Simulation summary

When molybdenum incorporated on the nickel sublattice (Mo_Ni) in nickel monoaluminide in Pm-3m (chemical-potential range limited by precipitation of the pure elements or by vacancies forming spontaneously, without other compounds as competing phases) is calculated with PBEsol on r2SCAN geometries (remark: not checked against measurements), the solution energy of Mo under Ni-rich conditions, relative to bulk Mo is 1.99 eV and the solution energy of Mo under Al-rich conditions, relative to bulk Mo is 0.87 eV. When w-Al0.75Sc0.25N:Y with Y at 8.33% of cation sites (zero stress, one Al32Sc12Y4N48 SQS supercell, coherent switching path through the planar layered-hexagonal structure) is calculated with r2SCAN+rVV10, the spontaneous polarization Ps (half the switched charge along c) is 108.7 μC/cm², the average relative displacement of anions and cations on polarization reversal is 1.059 Å and the effective charge per anion over the polarisation reversal path is -3.01 e. When the reaction C4H9S* + H2O → BuSH + OH* at a full inhibitor layer of butanethiol (bound by BuSH → C4H9S* + ½ H2; 6.1 per nm²) on bare (111) face of copper (1.48 nm² of surface per supercell) is calculated with r2SCAN+rVV10, the H–S separation at the saddle point for the bond that forms is 1.48 Å, the O–H separation at the saddle point for the bond that breaks is 1.41 Å, the smallest of the 3 scissile sulfur–copper bond distances at the transition state is 2.39 Å, the longest sulfur–copper distance in the transition state among the 3 such bonds broken in the reaction is 3.41 Å, the lower bound for the imaginary normal-mode frequency of the first-order saddle point is 454 1/cm and the zero-point correction to the TS energy referenced to the separated reactants is -0.02 eV. We ran rev-vdW-DF2 on Mo(CH2CHCH2)3(ads) → Mo(CH2CHCH2)2(ads) + CH2CHCH2(ads) on Mo(110) (remark: this method puts whole depositions too far uphill) and found that its reaction energy E_rxn, non-interacting separate adsorbates is -1.26 eV. We ran harmonic transition-state theory on rev-vdW-DF2 on *CH2CHCHCH → *CHCHCHCH + *H on theta-CuAl2(001) (Al-terminated) (remark: this method missed its lab check on barriers) and found that its log10 of the rate constant of the forward reaction in s⁻¹ at 200 °C is 0.5, its log10 of the rate constant of the forward reaction in s⁻¹ at 300 °C is 2.8, its log10 of the rate constant of the forward reaction in s⁻¹ at 400 °C is 4.4 and its log10 of the site-normalized backward rate constant in s⁻¹ at unit coverages, 300 °C is 7.3. When a Si dangling bond (backed by three Si) near the interface of Si2N2O on Si(001) (1.0 Å into the Si from interface 2, total charge 0, reaction: Si-H → H in one of that atom's back bonds) is calculated with RPBE (remark: one path at one site in one model; the same calculation in HSE06 missed its lab check), the forward activation energy is 1.54 eV, the Ea,rev is 0.21 eV and the total-energy change from initial to final state is 1.34 eV. When gaseous SO3⁺ (doublet, cation of: sulfur trioxide) is calculated with ωB97X-D3(BJ), the shortest center-to-ligand S-O distance is 1.397 Å, the longest S(center)–O(ligand) distance is 1.488 Å, the smallest angle between two S–O bonds at the same S atom is 114 deg and the maximum O–S–O valence angle is 133 deg. We ran PW6B95-D3(BJ)//ωB97X-D3(BJ) on the gas-phase formation of SiHCl2N(CH3)2 and HCl from SiHCl3 and HN(CH3)2 by protonolysis and found that its ΔH of reaction at 298 K is 16.7 kJ mol⁻¹. We ran PBE0-D3(BJ) on the gas-phase reaction Ti(C5Me5)Cl3 → Ti(C5Me5)Cl2 + Cl and found that its bond dissociation enthalpy at 298 K is 363.5 kJ mol⁻¹ and its entropy of reaction, ΔS_rxn (T = 298 K, P = 1 bar) is 149 J/(mol K). When an O atom (bonded to 4 Ga; 2.88 Å from the defect) at an O vacancy holding one H (charge -1; as H on metal; the missing O was bonded to 3 Ga; nearest metals Ga at 1.8 Å, Ga at 2.2 Å, Ga at 2.4 Å, Ga at 2.8 Å and Zn at 3.2 Å) in a-In–Ga–Zn–O with cation ratio In:Ga:Zn = 1:4:1 is calculated with HSE06 on r2SCAN geometries (remark: such values missed their lab check; a learned potential made the glass; it may ionize in a larger cell; metals trap two of the electrons, and in HSE06 such forms are almost never as stable as charge +1), the C_Q (e²qQ/h) of ¹⁷O is 2.69 MHz. We ran DD-PBE0 on HSE06 geometries on Ga on Sn's site in rutile SnO2 in P42/mnm (charge +1, spin 1, about C2v symmetry, nucleus: Sn with 6 O at 2.06 to 2.07 Å, 4.68 Å from the atom with the most spin, mean of 2 alike) and found that its net spin within the atom's Voronoi cell is 0.000 electrons. We ran DFT (PBEsol) on wurtzite Al0.67Sc0.33N with 8.33% Si on the cation sublattice and 8.33% C on the anion sublattice (zero external stress, random alloy modelled by one Al28Sc16Si4C4N44 SQS) (remark: the same calculation in r2SCAN+rVV10 missed its lab check) and found that its in-plane optical dielectric constant (perpendicular to c) is 5.72 and its εzz^∞ (z ∥ c) is 6.12. When the reaction Si3H8* + Cl* → SiH3SiH2SiH2* + HCl* on Ru/Si-terminated CsCl-type RuSi(110) is calculated with harmonic transition-state theory on RPBE//rev-vdW-DF2 (remark: an adsorbate has partly split), the log10 of the forward reaction rate per site in s⁻¹ at unit coverages and 200 °C is 0.6, the log10 of the forward reaction rate per site in s⁻¹ at unit coverages and 300 °C is 2.6, the log10 of the forward reaction rate per site in s⁻¹ at unit coverages and 400 °C is 4.1 and the log10 of the site-normalized backward rate constant in s⁻¹ at unit coverages, 300 °C is 8.0. When the aqueous cleavage of the Si-O bond of Si(OSiH3)(CH3)2-OSiH3 (a cluster model of a low-k organosilicate) by water (3 further explicit waters, in pure water, associative path) is calculated with ωB97M-V/C-PCM//B3LYP-D4 (remark: this method missed its lab check; in ωB97M-V/SMD it lies below a neighboring minimum, so is no barrier from that side), the free energy of the hydrogen-transfer transition state TS2 with respect to the isolated reactants at 25 °C is 122.4 kJ mol⁻¹ and the G(TS3) − G(separated reactants) at 25 °C for Si–O bond breaking with 2 H transfers is 136.7 kJ mol⁻¹. We ran DFT (r2SCAN) on a Si dangling bond (backed by two Ge and one Si) with added NH2 near the interface of HfO2/SiO2 on Si0.75Ge0.25(001) strained to Si (Si0.75Ge0.25 side of interface 4, the lower (001) face of Si0.75Ge0.25 against SiO2, 0.6 Å in) (remark: one site in one model; shallow levels aren't counted; a lower structure may be missing; the passivant also bonds to other atoms) and found that its stable charge state q for EF anywhere in the Si0.75Ge0.25 band gap is 0.00 e. When arsenic incorporated on the aluminum sublattice (As_Al) in α-aluminum oxide (minimum-energy configuration at every charge state) is calculated with DFT (r2SCAN) (remark: the supercell may bias an open shell's anisotropy; not checked against measurements), the lowest principal value of the elastic dipole tensor for q = -1, EF = E_VBM (positive = expansive) is 9.7 eV, the second-largest principal value of the elastic dipole tensor Pij at q = -1 with the Fermi level at the valence band edge (positive sign for expansion) is 26.5 eV and the highest elastic dipole principal value for the defect with charge -1, Fermi level at the top of the valence band (expansion positive) is 26.5 eV. We ran ωB97M-V/SMD//B3LYP-D4 on the aqueous cleavage of the Ti-N bond of Ti(NH2)3-NHTi(NH2)3 (a cluster model of a nitrogen-rich nitride of Ti) by HO2⁻ (keeping its O-O bond) (3 additional explicit water molecules, 1 M etchant, direct pathway without adduct formation) (remark: this method missed its lab check; the metal has fewer neighbors than in many solids, so may react far more easily than its film; the metal may hold too few waters; ωB97M-V's barriers on metals are below measured ones; forms with a further bridge, which can be much lower, were left out) and found that its contribution of the gas-phase electronic energy to Δ‡G at T = 25 °C is -38.9 kJ mol⁻¹, its implicit solvation contribution to the free energy barrier at 25 °C is 76.3 kJ mol⁻¹, its ZPE contribution to ΔG‡ at 25 °C is -10.5 kJ mol⁻¹, its thermal enthalpy part of the Gibbs energy barrier at 25 °C is -0.1 kJ mol⁻¹ and its entropy correction (-TΔS) to the Gibbs activation energy at 25 °C is 1.8 kJ mol⁻¹. When W on Si's site in a stack of amorphous SiO2 between W(110) electrodes with 1.8 more O per nm² (interface 1, 2.2 Å from the electrode's outermost plane, site with 4 O neighbours, 8.8×10¹³ per cm²) is calculated with LAK (remark: one site in one model; the defect moves or rebonds away from this site; includes another atom's leaving its site; includes a wider rearrangement of the stack; another form of the defect shifts it differently; only its sign was checked against measurements), the electron barrier shift (positive for an increase in effective work function) is 0.29 eV. We ran r2SCAN-D4//ωB97X-D3(BJ) on the gas-phase dissociative ionization e⁻ + Ti(NH2)(NMe2) → Ti(NH2)⁺ + NMe2 + 2 e⁻ (remark: not checked against measurements; a structure keeps a stray imaginary mode) and found that its thermochemical onset at 0 K is 9.89 eV. When HfI4 adsorbed on a full inhibitor layer of (dimethylamino)trimethylsilane (bound by SiMe3(NMe2) + H* → SiC3H9* + C2H7N; 2.5 per nm²), less one molecule per cell, on amorphous HfO2 with 6.7×10¹⁴ OH/cm² (1.19 nm² of surface per supercell) is calculated with r2SCAN+rVV10 (remark: it binds more strongly between the inhibitors; one patch of a glass that a learned potential made), the shortest adsorbate–surface I–Hf distance (I of the adsorbate, Hf of the surface) is 3.11 Å, the shortest adsorbate–surface Hf–O distance (Hf of the adsorbate, O of the surface) is 2.13 Å, the height of the precursor Hf atom above the topmost heavy atom of the undisturbed layer is -2.0 Å and the Q_Bader(adsorbate) is 0.03 e. When the aqueous cleavage of the B-N bond of B(OH)2-NHB(NH2)2 (a cluster model of boron nitride) by F⁻ (microsolvated by 3 extra waters, 1 mol/L etchant, associative route) is calculated with LC-ωPBE-D3(BJ)/SMD//B3LYP-D4 (remark: this method missed its lab check), the G(INT3, adduct) − G(separated reactants) at 25 °C is 62.2 kJ mol⁻¹, the G_rel of the 4th TS (B–N bond-breaking step, 25 °C, separated reactants as reference) is 81.2 kJ mol⁻¹ and the G(product complex) − G(separated reactants) at 25 °C is 14.3 kJ mol⁻¹. We ran r2SCAN+rVV10 on rescaled r2SCAN geometries on phosphorus interstitial migration in tungsten in Im-3m (remark: not checked against measurements; the barrier differs much at the rougher settings that chose the path) and found that its activation barrier for 3D migration neglecting zero-point vibrational energy is 0.40 eV and its energy barrier to diffusion in 3D with zero-point vibrational energy from r2SCAN is 0.38 eV. We ran HSE06 + one-dimensional multiphonon theory on the carbon–oxygen complex (C_i–O_i) in silicon (spin magnetic moments of 1 and 0 μB in charge states +1 and 0, respectively) (remark: other routes probably dominate; such values missed their lab check badly, and real capture can be far faster) and found that its electron capture cross section by direct multiphonon emission at room temperature for the defect in charge state +1 is 4.4e-22 cm², its electron capture cross section by direct multiphonon emission at 150 K for the defect in charge state +1 is 3.5e-23 cm², its electron capture cross section by direct multiphonon emission at 450 K for the defect in charge state +1 is 5.6e-21 cm², its electron capture coefficient Cn at room temperature by direct multiphonon capture, initial charge state +1 is 9.2e-15 cm³/s, its Eσ for electron capture near 300 K, initial charge state q = +1 is 0.14 eV and its direct multiphonon-emission cross section for valence-band hole capture at room temperature, q = 0 is 8.3e-17 cm². We ran optB88-vdW//rev-vdW-DF2 on the (02-21) surface of Ni2Al3 in P-3m1 (outer planes as cut: Al2/Al/Ni/Ni at depths of 0.0/0.1/0.8/0.9 Å, axes: 4.0 × 4.0 × 4.9 Å) (remark: not checked against measurements) and found that its surface energy σ (at mid-range chemical potentials) is 1.8 J/m². We ran DFT (r2SCAN) on an O atom (bonded to 1 In and 2 Zn; 2.78 Å from the defect) at an O vacancy holding one H (charge +1; as H on metal; the missing O was bonded to 1 Ga and 3 Zn; nearest metals Zn at 1.7 Å, Zn at 1.9 Å, Zn at 2.1 Å, Ga at 2.7 Å and In at 3.5 Å) in amorphous In-Ga-Zn oxide (In:Ga:Zn = 1:2:1) (remark: not checked against measurements; a learned potential made the glass; without the cell's charged background, about 0.2 eV higher per unit of positive charge; with the core hole its sign may differ) and found that its ΔEB(O 1s, initial state) with respect to the pristine-film O average is -0.64 eV and its initial-state O 1s core-level shift (CLS) from the same atom's binding energy in the pristine structure is 0.09 eV. When gaseous Pt(PF3) (name: (trifluorophosphine)platinum) is calculated with PBE0-D3(BJ)//ωB97X-D3(BJ) (remark: not checked against measurements), the first vertical ionization energy is 8.98 eV, the adiabatic ionization energy is 8.65 eV, the vertical electron affinity (VEA) is 1.12 eV, the adiabatic electron affinity (EA_a) is 1.30 eV and the VDE of the anion is 1.49 eV. We ran LAK ΔSCF on r2SCAN geometries on an O atom (bonded to 2 Hf at 2.00 to 2.03 Å and 1 Ti at 2.00 Å; 2.8 Å from the defect's centre; 2.0 Å into the amorphous HfO2 from the electrode's outer plane) at an O vacancy (1.8 Å into the amorphous HfO2 from the electrode's outer plane) in a stack of amorphous HfO2 layer between (001)-oriented Ti3AlC electrodes (remark: atoms' shifts narrowly missed their lab check; one small model of the interface; the stack's own moments are left out; the oxide's binding energies are probably too high) and found that its Fermi-level-referenced O 1s binding energy (calibrated with one measured line) is 530.76 eV. When the gas-phase ligand exchange InCp + Al(CH3)3 → In(CH3) + Al(CH3)2Cp is calculated with transition-state theory with Eckart tunneling on ωB97M-V//ωB97X-D3(BJ) (remark: not checked against measurements; a lower saddle may exist), the log₁₀ of the second-order rate constant (cm³ molecule⁻¹ s⁻¹) in the infinite-pressure limit at 100 °C is -27.0, the log₁₀ of the second-order rate constant (cm³ molecule⁻¹ s⁻¹) in the infinite-pressure limit at 200 °C is -24.3, the log₁₀ of the second-order rate constant (cm³ molecule⁻¹ s⁻¹) in the infinite-pressure limit at 300 °C is -22.5 and the log₁₀ of the second-order rate constant (cm³ molecule⁻¹ s⁻¹) in the infinite-pressure limit at 400 °C is -21.2. We ran rev-vdW-DF2 on Ti(CH3CH(CH3)O) adsorbed on Si-terminated C54-TiSi2(111) and found that its net atoms-in-molecules (AIM) charge of the adsorbate is 0.89 e, its Δφ on adsorption at 1.36 nm² per adsorbate is -0.43 eV and its highest harmonic vibrational frequency of the adsorbate is 3023 1/cm. We ran ωB97X-D3(BJ) on gaseous P(OMe)2 (name: dimethoxophosphorus) and found that its zero point energy (ZPE) is 2.325 eV. When a surface O atom (bonded to Si, and to C of the adsorbate; 1.9 Å below the adsorbate-free surface's top heavy atom) beside reacted hexafluorobutadiene (inserted into a surface Si-O bond) on dried amorphous SiO2, with strained, exposed Si and 1.4 free OH per nm² (coverage 0.69 per nm²) is calculated with r2SCAN ΔSCF on r2SCAN+rVV10 geometries (remark: its lab check passed, but had no case like this; one small patch, and a learned potential made the glass; the surface is metastable, as it has a lower form; other products may be lower), the O 1s core-level binding energy (CLBE, from the surface's pre-adsorption vacuum level, aligned to one measured peak) is 539.13 eV, the O 1s binding energy shift relative to the substrate peak is 0.96 eV, the initial-state contribution to the substrate-referenced oxygen 1s binding-energy shift is 0.96 eV and the O 1s core-level shift from the substrate line (final-state part only) is 0.00 eV. We ran DFT (PBEsol) on Hf on Ru's site at the basal ⟨a⟩ edge dislocation in ruthenium metal in P63/mmc (1/3⟨11-20⟩(0001) slip system, line direction ξ = ⟨1-100⟩, 1 defect per 9.3 Å of line length) (remark: the same calculation in r2SCAN missed its lab check in other metals) and found that its dislocation binding energy Eb (Eb > 0 means attraction) is 1.95 eV.